Compound & Space group & Method & Heat of formation [eV per atom] \\
\hline
YNi$_{4}$Si & Cmmm, orthorhombic & DFT (r2SCAN) & -0.59 \\
RbAgF$_{2}$ & R$\bar{3}$m, rhombohedral & DFT (LDA) & -1.85 \\